DFT results

MgAu2TiGe2 in R3m, (11-20) facet, 6.4 Å film by RPBE => ionization potential 4.3 eV